Formula	Space group	Theory	Remark	Result	lab value
Rb<sub>3</sub>CeTb<sub>3</sub>Se<sub>8</sub>	R-3m	r2SCAN+rVV10	-	formation enthalpy -1.99 eV per atom	-
Ca2AsP	P-6m2	r2SCAN+SOC	-	valence-band spin splitting Δ<sub>v</sub> 0.00 meV; SOC-induced conduction-band spin splitting 0.00 meV	-
Sc3ZnN	Pm-3m	r²SCAN	-	Sc 3d electron count per atom (filled states) 1.8; band center ε_3d − E<sub>F</sub> of occupied Sc states -1.58 eV; Zn 3d electron count per atom (filled states) 9.9; band center ε_3d − E<sub>F</sub> of occupied Zn states -6.36 eV; N 2p electron count per atom (filled states) 4.3; band center ε_2p − E<sub>F</sub> of occupied N states -4.15 eV	-
V<sub>3</sub>FeIr<sub>6</sub>	P2<sub>1</sub>/m	r²SCAN	-	local magnetic moment on Fe 2.96 Bohr magnetons	-
HfVSn<sub>4</sub>	I4/mcm	r²SCAN	-	Curie point 386 K; mean-field ordering temperature 486 K; T<sub>CW</sub> 486 K; width of the magnon spectrum 466 meV	-
V5WRu2	I4/mmm	r²SCAN	-	(ρλ)_max (worst transport axis) 11.4 ×10⁻¹⁶ Ω m²	-
ordered Cd<sub>0.5</sub>Zn<sub>0.5</sub>SiP<sub>2</sub>	I-4	r²SCAN	-	average Bader volume of Cd 20.2 Å³; average Bader volume of Zn 14.6 Å³; average Bader volume of Si 8.9 Å³; average Bader volume of P 27.0 Å³	-
Ra(OH)Br	Pnma	r²SCAN	-	E(VB) − E(VB−1) 0.09 eV	-
PdTeSe	Pmn2<sub>1</sub>	r²SCAN	-	nearest-neighbour Te–Se distance 2.63 angstrom; nearest-neighbour Pd–Se distance 2.64 angstrom	-
Se	C2221	r²SCAN	-	r²SCAN bandgap excluding SOC 1.51 eV	Se (grey (trigonal), P3121): band gap = 1.8 eV
Ti<sub>5</sub>WC<sub>5</sub>	C2/m	r²SCAN	-	spectral reflectance R(λ) at 450 nm 43 %; spectral reflectance R(λ) at 550 nm 46 %; spectral reflectance R(λ) at 633 nm 53 %; spectral reflectance R(λ) at 650 nm 53 %	-
RbTlF<sub>2</sub>	Pmc2<sub>1</sub>	r²SCAN	-	density of states effective mass for electrons 0.88 m0; conduction-band effective DOS at 300 K 2.1e+19 cm^-3; energy separation between the two lowest conduction bands 0.03 eV; m<sub>h</sub> 0.77 m0; density-of-states mass m<sub>d</sub>* for holes 1.3 m0; N<sub>V</sub> (300 K) 3.5e+19 cm^-3	-
Y<sub>5</sub>Ge<sub>3</sub>	P6<sub>3</sub>/mcm	r²SCAN	-	germanium electric field gradient (V<sub>zz</sub>) 7.63 ×10²¹ V/m²; asymmetry parameter of the electric field gradient at Ge 0.08; size of the Ge NMR quadrupolar coupling C<sub>Q</sub> 36.2 MHz; position of the highest-frequency peak in the germanium NQR spectrum 6.03 MHz	-
LuCuSn	P63mc	r²SCAN	metallic, and in good metals electrons carry most of the heat	electronic thermal conductivity from the Wiedemann–Franz law at 300 K 40 W/m·K; bulk/shear modulus ratio 1.45; longitudinal elastic wave velocity (v<sub>l</sub>) 4.19 km s⁻¹; transverse sound velocity 2.51 km s⁻¹; Debye sound velocity v<sub>D</sub> 2.78 km s⁻¹; Debye temperature 303 K; minimum lattice thermal conductivity 0.69 W/m·K	-
CoInNbS<sub>3</sub>	P2<sub>1</sub>/m	r²SCAN	-	density of states at the Fermi level 0.11 per eV per atom	-
Sr<sub>2</sub>RhAu<sub>3</sub>Ge<sub>4</sub>	P-4m2	r²SCAN	-	N(E<sub>F</sub>) with SOC 0.46 per eV per atom	-